PtAl4 (space group R-3m) / WC / density of states N(E) averaged over approximately E_F ± 0.2 eV 0.389 states/eV per atom